DFT results

unsupported 6-cation-layer (101) slab cleaved from ferroelectric o-HfO2 (Pca21), polar axis [001], no adsorbates
functional: r2SCAN+rVV10
remark: not checked against measurements; it may have no barrier to the lower form; only metastable
⟨q_Bader⟩ of cations in cation layer 1 (numbered from the surface that P points to): 2.56 e
⟨q_Bader⟩ of cations in cation layer 2 (numbered from the surface that P points to): 2.64 e
⟨q_Bader⟩ of cations in cation layer 3 (numbered from the surface that P points to): 2.65 e
⟨q_Bader⟩ of cations in cation layer 4 (numbered from the surface that P points to): 2.66 e
⟨q_Bader⟩ of cations in cation layer 5 (numbered from the surface that P points to): 2.65 e
⟨q_Bader⟩ of cations in cation layer 6 (numbered from the surface that P points to): 2.59 e

a free-standing (011) film of 8 cation layers cut from polar orthorhombic (Pca21) Hf0.5Zr0.5O2, polar axis c, Hf and Zr in alternate planes, with 1 × (O replaced by 2 F) on each face per 37 Å² cell, faces named by its polarization as cut
functional: r2SCAN+rVV10
remark: not checked against measurements; the film left that phase as it relaxed, and what it became depends on the search
⟨q_Bader⟩ of cations in cation layer 1 (numbered from the surface that P points to): 2.64 e
⟨q_Bader⟩ of cations in cation layer 2 (numbered from the surface that P points to): 2.68 e
⟨q_Bader⟩ of cations in cation layer 3 (numbered from the surface that P points to): 2.66 e
⟨q_Bader⟩ of cations in cation layer 4 (numbered from the surface that P points to): 2.67 e
⟨q_Bader⟩ of cations in cation layer 5 (numbered from the surface that P points to): 2.68 e
⟨q_Bader⟩ of cations in cation layer 6 (numbered from the surface that P points to): 2.67 e

unsupported 6-cation-layer (001) slab cleaved from ferroelectric o-ZrO2 (Pca21), bulk P ∥ c, 2 HCl/face taken up in a 27 Å² cell, P+ and P− faces as cut
functional: r2SCAN+rVV10
remark: not checked against measurements; the film left that phase as it relaxed, and what it became depends on the search
⟨q_Bader⟩ of cations in cation layer 1 (numbered from the surface that P points to): 2.63 e
⟨q_Bader⟩ of cations in cation layer 2 (numbered from the surface that P points to): 2.68 e
⟨q_Bader⟩ of cations in cation layer 3 (numbered from the surface that P points to): 2.68 e
⟨q_Bader⟩ of cations in cation layer 4 (numbered from the surface that P points to): 2.68 e
⟨q_Bader⟩ of cations in cation layer 5 (numbered from the surface that P points to): 2.68 e
⟨q_Bader⟩ of cations in cation layer 6 (numbered from the surface that P points to): 2.63 e

self-supporting (101)-cut sheet of tetragonal anatase (I41/amd) TiO2 made up of 3 layers of cations, before adsorption
functional: r2SCAN+rVV10
remark: not checked against measurements
mean Bader charge of the cations in cation layer 1, counted inward from the surface and averaged over the two faces: 2.30 e
mean Bader charge of the cations in cation layer 2, counted inward from the surface and averaged over the two faces: 2.35 e

free-standing wurtzite (P6_3mc) ZnO(10-10) slab with 6 cation layers, cell: 2×1, cell area: 34 Å², H2O uptake: 5 per face per cell
functional: r2SCAN+rVV10
remark: not checked against measurements
mean Bader charge of the cations in cation layer 1, counted inward from the surface and averaged over the two faces: 1.28 e
mean Bader charge of the cations in cation layer 2, counted inward from the surface and averaged over the two faces: 1.27 e
mean Bader charge of the cations in cation layer 3, counted inward from the surface and averaged over the two faces: 1.27 e

freestanding rutile-type SnO2 (P42/mnm) nanosheet with (001) faces and a thickness of 10 cation layers, before adsorption
functional: r2SCAN+rVV10
remark: not checked against measurements
mean Bader charge of the cations in cation layer 1, counted inward from the surface and averaged over the two faces: 2.35 e
mean Bader charge of the cations in cation layer 2, counted inward from the surface and averaged over the two faces: 2.58 e
mean Bader charge of the cations in cation layer 3, counted inward from the surface and averaged over the two faces: 2.60 e
mean Bader charge of the cations in cation layer 4, counted inward from the surface and averaged over the two faces: 2.60 e
mean Bader charge of the cations in cation layer 5, counted inward from the surface and averaged over the two faces: 2.60 e

a free-standing (100) film of 5 cation layers cut from rock salt (Fm-3m) AlN, bare
functional: r2SCAN+rVV10
remark: not checked against measurements
mean Bader charge of the cations in cation layer 1, counted inward from the surface and averaged over the two faces: 2.44 e
mean Bader charge of the cations in cation layer 2, counted inward from the surface and averaged over the two faces: 2.47 e
mean Bader charge of the cations in cation layer 3, counted inward from the surface and averaged over the two faces: 2.47 e

β-Ga2O3(100) slab in vacuum (6 cation layers, bulk space group C2/m), hkl for a 12.2 × 3.0 × 5.8 Å cell, 2×1 in-plane cell, +4 H2O per face per 35 Å²
functional: r2SCAN+rVV10
remark: not checked against measurements
mean Bader charge of the cations in cation layer 1, counted inward from the surface and averaged over the two faces: 1.95 e
mean Bader charge of the cations in cation layer 2, counted inward from the surface and averaged over the two faces: 1.95 e
mean Bader charge of the cations in cation layer 3, counted inward from the surface and averaged over the two faces: 1.96 e